{"formula": "Hf6SnBi2", "sg": "P-6", "xc": "r²SCAN+SOC", "remark": "doubtful: it includes the strain energy of another functional's geometry", "energy relative to the P-62m order with 50% unlike pairs [meV/atom]": 32.05}
{"formula": "As2Mg6Mn", "sg": "P-62m", "case": "42% unlike-species pairs, P-62m ordering", "xc": "MACE-MPA-0 (machine-learned potential)", "remark": "not the ground state", "energy relative to the P-62m order with 50% unlike pairs [meV/atom]": 29.00}
{"formula": "Zr3Ru3Si2Ge", "sg": "P-6", "xc": "PET-OMAD-S (machine-learned potential)", "energy relative to the P-62m order with 50% unlike pairs [meV/atom]": -49.18}
{"formula": "GeSb2Zr6", "sg": "P-62c", "xc": "LDA", "remark": "doubtful: it includes the strain energy of another functional's geometry", "energy relative to the P-62m order with 50% unlike pairs [meV/atom]": 83.18}